Computed values

transition-state theory on RPBE//r²SCAN+rVV10 run on Si(100)-(2×1) with each dimer carrying NH2 on one atom and H on the other, NH2 always on the same side of the row, reaction N-H* + MoO2Cl2 → N-MoO2Cl* + HCl (first ligand exchange), 1.18 nm² slab cell (remark: r2SCAN+rVV10 missed its lab check on barriers; the products lie above the transition state) finished: log₁₀ of the rate of crossing the barrier from the gas, per free site, in s⁻¹, at p = 1 Torr and T = 300 °C = -6.7, log₁₀ of the rate of crossing the barrier from the gas, per free site, in s⁻¹, at p = 1 Torr and T = 400 °C = -5.8
DFT-r2SCAN run on a-InGaZnO4 (cooling rate 270 K/ps), O atom (bonded to 2 In and 1 Zn; 3.30 Å from the defect) at an O vacancy (charge +2; the missing O was bonded to 1 In and 2 Zn; nearest metals Zn at 1.9 Å, Zn at 2.3 Å, In at 2.4 Å, Zn at 3.3 Å and In at 3.3 Å) (remark: such values missed their lab check; a learned potential made the glass) finished: ¹⁷O QCC (C_Q) = 5.38 MHz, EFG asymmetry parameter η = 0.52
r²SCAN+rVV10 on rev-vdW-DF2 geometries run on bare monoclinic HfO2(-111), ordered monolayer of the amine C12H27N (R-NH2 → RNH2*, R = dodecyl), 2.29 molecules per nm², 1 per cell (remark: not checked against measurements) finished: ΔE_rxn per molecule (vs uncoated surface + gas, negative if favourable) = -2.49 eV
RPBE//rev-vdW-DF2 run on the reaction SiH2I2* → SiHI2* + H* on Si-terminated C49-TiSi2(021) (axes a < c < b) (remark: not checked against measurements; the surface itself rearranges) finished: reaction energy at infinite separation of the adsorbed species = -0.43 eV
RPBE run on hcp Co, Rh_Co (remark: this method missed its lab check) finished: change in defect formation energy at -1.5% volumetric strain under hydrostatic deformation = 84 meV, change in defect formation energy at +1.5% volumetric strain under hydrostatic deformation = -80 meV, formation energy shift under -2% in-plane biaxial strain on (001) = 186 meV, formation energy shift under +2% in-plane biaxial strain on (001) = -161 meV, formation energy change ΔE_form (uniaxial stress ∥ [100], -1% strain) = 26 meV, formation energy change ΔE_form (uniaxial stress ∥ [100], +1% strain) = -24 meV
r²SCAN+rVV10 run on a-SiO2 slab with 4.1 surface OH per nm², reaction [C6H4N3]* + HfCl4 → Cl* + [C6H4N3]HfCl3 at a full inhibitor layer of benzotriazole (bound by benzotriazole + OH* → C6H4N3* + H2O; 2.1 per nm²), lateral cell area: 1.45 nm² (remark: not checked against measurements; one patch of a glass that a learned potential made; the slab has a lower form) finished: reaction energy from the separated reactants to the adsorbed products = -0.22 eV, ΔE_r for non-interacting reactants going to non-interacting products = 0.57 eV
LAK on r²SCAN geometries run on amorphous In-Ga-Zn oxide (In:Ga:Zn = 1:3:6), O atom (neighbours Zn at 1.94 Å (which has 4 O), Zn at 1.97 Å (4 O), In at 2.04 Å (4 O); 2.31 Å from the defect) at interstitial H (charge 0; as H on metal; nearest metals Zn at 1.7 Å, In at 2.3 Å, Zn at 2.5 Å, Ga at 2.6 Å and Ga at 3.2 Å) (remark: a learned potential made the glass; the structure isn't a minimum in HSE06; this form is never the stable one in HSE06) finished: s-projected atomic spin population (PAW sphere) = 0.007 electrons, spin-up minus spin-down p occupancy of the atom's PAW sphere = 0.232 electrons
DFT-r2SCAN run on regular Al-O bond near the interface of Al2O3 on Al0.25Ga0.75N(0001), 1.6 Å into the amorphous Al2O3 from interface 1, the Ga face, (0001), of Al0.25Ga0.75N against Al2O3, total charge 0, reaction: Al-O + H2 → Al-H + H-O (remark: one path at one site in one model; the end is hardly a minimum; not checked against measurements) finished: reverse activation energy = 0.01 eV, reaction energy (negative = exothermic) = 0.37 eV
DFT-r2SCAN run on ML NbOI2 (NbOI2 structure), relaxed from a polar start (remark: not checked against measurements) finished: valence band edge E_v relative to the vacuum above the top surface = -5.522 eV, conduction band edge with respect to the vacuum level above the slab = -4.346 eV
DFT-r2SCAN run on Fd-3m Ge_(1−x)Si_x with x = 1.85% (8.1×10²⁰ substitutional Si atoms per cm³), periodic charge-neutral doping, pristine r2SCAN lattice constants, SOC not included, using the L-valley conduction band edge (remark: not checked against measurements) finished: zone-folding-corrected conduction-band group velocity relative to the undoped band's, at the Fermi level that one electron per dopant would give = 0.99, spectral weight of the unfolded conduction band at the hypothetical E_F for n = N_dopant = 100 %, silicon admixture in the conduction band at the level reached if each dopant gave one electron = 1.8 %, conduction-band character from the original atom on the dopant site before substitution, at the one-electron-per-dopant Fermi level = 1.9 %
ωB97M-V//ωB97X-D3(BJ) run on O atom loss from gaseous TaO2(OH) to form TaO(OH) (remark: not checked against measurements; spin-contaminated) finished: BDE(0 K) = 6.54 eV
ωB97X-D3(BJ) run on gaseous ZrCp, name: (cyclopentadienyl)zirconium (remark: a ground state's spin is unsure) finished: Hirshfeld partial charge on zirconium = 0.22 e, Hirshfeld partial charge on the cyclopentadienyl (Cp) ligand = -0.22 e, Hirshfeld spin population ρ_spin(Zr) = 2.57, Hirshfeld ρ_spin(Cp) = 0.43
DFT-r2SCAN run on OsAl [Pm-3m], interstitial C, most stable site, C next to 2 Al and 4 Os finished: shortest carbon-aluminum distance = 1.92 Å, shortest carbon-osmium distance = 2.06 Å, separation of the carbon atom from the closest ideal C-neighboring aluminum lattice site = 1.50 Å
ωB97M-V/SMD//B3LYP-D4 with no outer waters run on Fe(C2H7O7P2)(OH)(H2O)4⁺ (aq), octahedral, sextet, ligand bound by 1 phosphoryl O, protonated at alcohol O and phosphoryl O ×3; ligand, in any protonation state: 1-hydroxyethane-1,1-diphosphonate finished: Wiberg bond order from Fe to the ligand's phosphoryl O = 0.40, Fe-OH bond order (Wiberg) = 0.50, Fe–O_w Wiberg bond index (min) = 0.18, maximum iron–water bond order (Wiberg) = 0.24
r²SCAN + Landauer transport run on (31-42) twin-matrix interface in HCP osmium (remark: this method missed its lab check) finished: area-specific resistance = 1.39 fΩ m², mean electron reflection probability = 63.5 %, G/A (Landauer) = 0.4558 ×10¹⁵ S/m²
r²SCAN+rVV10 run on Mn_2 adsorbed on a 2D h-BN monolayer, lowest-energy geometry found, no chemical reaction with the support (remark: this method missed its lab check) finished: energy gain per atom on clustering of isolated adatoms (positive if clustering is favorable) = 0.36 eV, dissociation energy for loss of one atom as an isolated adatom = 0.72 eV, average binding energy per atom of the supported cluster, free-atom reference (positive = bound) = 0.53 eV
DFT-PBEsol run on rock-salt TaC [Fm-3m], O migration by the vacancy mechanism, path: the lowest for long-range travel, on C's site, paired with a vacancy of C (remark: not checked against measurements) finished: migration barrier E_m = 3.24 eV, ΔV_m (> 0 if the migration barrier rises under compression) = 5.6 Å3, minimum ∂E_m/∂ε_biax over orientations, (001) plane, tensile strain positive = -245 meV/%, biaxial strain sensitivity of the activation energy for migration, (001) plane, tension positive, signed maximum over orientations = -128 meV/%, lower limit over orientations of the slope of hopping barrier versus tensile strain, uniaxial loading along [100] = -148 meV/%, max. dE_m/dε over orientations (uniaxial stress ∥ [100], tensile ε > 0) = -47 meV/%
DFT-PBEsol run on single Cu adatom on 1 ML pseudomorphic Ag/Ru(0001) (remark: the same calculation in r2SCAN+rVV10 missed its lab check on metal adatoms; the added element's arrangement is assumed) finished: adatom adsorption energy, E_ads = E(slab+atom) − E(slab) − E(atom) = -2.781 eV
HSE06 on r²SCAN+rVV10 geometries run on perovskite BaSnO3, (001) film at -1% biaxial strain, space group P4/mmm (remark: not checked against measurements; functionals give different space groups) finished: computed E_g = 2.81 eV
r²SCAN ΔSCF run on zinc-blende InP [F-43m], Sb on In's site, charge 0, atom: Sb with 4 P at 2.65 to 2.70 Å, part of the defect (remark: such values missed their lab check, which had only other elements; one k-point can split like atoms by about 0.3 eV) finished: Sb 3d binding energy minus that of antimony substituting for indium in charge state +2 = -1.76 eV, initial-state Sb 3d binding-energy shift with respect to the Sb_In defect with charge +2 = -1.77 eV, Sb 3d XPS shift due to final-state effects (referenced to antimony substituting for indium in the +2 charge state) = 0.01 eV
rev-vdW-DF2 run on bare Au(111), ordered monolayer of the thiol C7H8S (R-SH → RS* + ½ H2, R = benzyl) (remark: not checked against measurements; without the metal adatoms that real thiolates bind; without the herringbone reconstruction; a small difference, which magnifies errors) finished: reaction energy per additional molecule as coverage goes from 3.43 to 3.92 nm⁻² (negative if favourable) = -0.8 eV, reaction energy per additional molecule as coverage goes from 3.92 to 4.58 nm⁻² (negative if favourable) = -1.5 eV
B3LYP-D4/C-PCM with no outer waters run on [AsO2(H3SiO4)(OH)]⁻ anion in water, tetrahedral, singlet, ligand bound by 1 O, protonated at O ×3; ligand, in any protonation state: silicate finished: bond distance d(O–H) for the H with the most positive atomic charge = 0.969 Å, zero-point energy (ZPE) = 177.0 kJ/mol, coordination number of As = 4
DD-r²SCAN run on 4H-SiC, Si_i, spin-polarized, total moment 1 μB at charge state +1 and 0 μB at charge state 0 (remark: a lower state was found; one charge is never the lowest (negative U)) finished: (+1/0) charge transition level above the VBM = 2.00 eV, (+1/0) charge transition level below the CBM = 1.51 eV
RPBE//r²SCAN+rVV10 run on otherwise clean Ge(001) surface in its 2×1 reconstruction under +1.5% in-plane strain, reaction SiH2* → SiH* + H* (decomposition of an adsorbed fragment; the group's H moves to a surface Ge atom that is two bonds from its site) bridging the two atoms of one dimer (Ge and Ge), 2.64 nm² slab cell (remark: r2SCAN+rVV10 missed its lab check on barriers) finished: E_act = 1.30 eV, reverse activation energy = 0.98 eV